| formula | symmetry | system | theory | upper cut-off frequency enclosing 50% of the integrated spectral thermal conductivity κ(ω) [cm^-1] | upper cut-off frequency enclosing 90% of the integrated spectral thermal conductivity κ(ω) [cm^-1] |
|---|---|---|---|---|---|
| VCo3 | Pm-3m | at 300 K | r2SCAN | 173 | 225 |
| Rb2MnCrS4 | Fddd | at 300 K | r2SCAN+rVV10 | 60 | 181 |
| BeZnSi2N4 | I-4 | for T = 300 K | r2SCAN | 100 | 319 |
| BaLi2SiSe4 | I-42m | for T = 600 K | r2SCAN+rVV10 | 45 | 95 |
| In2O(PO4) | P-1 | at 300 K | r2SCAN | 52 | 169 |
| InGeWO6 | P4_2nm | for T = 600 K | r2SCAN+U | 76 | 202 |
| RuAgTeO6 | P-31c | for T = 300 K | r2SCAN | 62 | 252 |
| Er3NiGaS7 | P63 | at 600 K | r2SCAN | 35 | 89 |
| palladium selenate (PdSeO4) | C2/c | for T = 300 K | r2SCAN | 47 | 196 |
| Ga4Sb3As | I-42m | at 300 K | r2SCAN+rVV10 | 41 | 95 |
| Bi2Rh2NbY | Pmn2_1 | for T = 300 K | r2SCAN | 45 | 85 |
| tungstic oxide (WO3) | P2_12_12_1 | for T = 300 K | r2SCAN | 84 | 273 |
| Cr2ZnSe2S2 | F-43m | for T = 600 K | r2SCAN | 44 | 91 |
| cupric nitrate (Cu(NO3)2) | P-1 | for T = 300 K | r2SCAN+rVV10 | 63 | 158 |
| potassium tetratitanate (K2Ti4O9) | C2/m | for T = 300 K | r2SCAN | 83 | 392 |
| NbGaMnO6 | P4_2nm | for T = 600 K | r2SCAN+U | 91 | 259 |
| Ba2MnB2O6 | R-3m | for T = 300 K | r2SCAN+U | 93 | 252 |
| ScO2 | C2/m | at 600 K | r2SCAN | 152 | 331 |
| Ni3Sn4 | C2/m | at 300 K | r2SCAN | 55 | 122 |
| Nd2MgTiO6 | P21/c | at 300 K | r2SCAN | 57 | 132 |
| TaPd | P4/nmm | at 300 K | r2SCAN | 100 | 154 |
| cesium triborate (CsB3O5) | P2_12_12_1 | for T = 300 K | r2SCAN | 133 | 589 |
| NiNb2Se2S4 | C2/m | for T = 300 K | r2SCAN+rVV10 | 55 | 159 |
| LaTiP2O8 | C2 | for T = 300 K | r2SCAN+U | 66 | 296 |